Computed values

- the gas-phase dissociation RuI(CO)2⁻ → Ru(CO)2 + I⁻: ωB97M-V//ωB97X-D3(BJ) (remark: not checked against measurements; unsure, as CCSD(T) disagrees) dissociation energy at 0 K 2.49 eV
- reaction CrOBr2⁺(g) → CrBr2(g) + O⁺(g): ωB97M-V//ωB97X-D3(BJ) (remark: not checked against measurements; unsure, as CCSD(T) disagrees; spin-contaminated) dissociation energy at 0 K 7.77 eV
- the gas-phase dissociation SnCl4⁺ → SnCl3 + Cl⁺: ωB97M-V//ωB97X-D3(BJ) (remark: not checked against measurements) dissociation energy at 0 K 5.28 eV
- the gas-phase dissociation IrO2Br2⁻ → IrOBr2 + O⁻: ωB97M-V//ωB97X-D3(BJ) (remark: not checked against measurements; unsure, as CCSD(T) disagrees) dissociation energy at 0 K 5.76 eV
- the gas-phase dissociation AsCl2(SH)⁻ → AsCl2⁻ + SH: ωB97M-V//ωB97X-D3(BJ) (remark: not checked against measurements; a ground state's spin is unsure) dissociation energy at 0 K 2.53 eV
- gas-phase dissociation InMe2(NSi2H6)⁺ → InMe(NSi2H6) + CH3⁺: ωB97M-V//ωB97X-D3(BJ) (remark: not checked against measurements) dissociation energy at 0 K 4.25 eV
- gas-phase dissociation SnCl3(NHMe)⁻ → SnCl2(NHMe)⁻ + Cl: ωB97M-V//ωB97X-D3(BJ) (remark: not checked against measurements) dissociation energy at 0 K 2.23 eV
- gas-phase dissociation HfCl4(SMe2)⁺ → HfCl4⁺ + Me2S: ωB97M-V//ωB97X-D3(BJ) (remark: not checked against measurements) dissociation energy at 0 K 3.17 eV